Formula & Symmetry & Theory & Remark & Total energy with respect to the CsCl structure type [meV per atom] \\
\hline
cesium chloride & P6$_3$/mmc & r2SCAN & doubtful: it includes the strain energy of another functional's geometry & 60.79 \\
B20 ruthenium monosilicide & - & r2SCAN & - & -10.93 \\